Calculated properties

We ran r²SCAN on CsRbLa2Si2O8 (space group P21) (temperature: 300) and found that its lattice thermal conductivity along the c axis at 300 K (BTE, r2SCAN) is 1.13 W/m-K.
When RaCu2SnTe4 (space group P3121) (temperature: 300) is calculated with r2SCAN+rVV10, the lattice thermal conductivity along the c axis at 300 K (BTE, r2SCAN) is 0.82 W/m-K.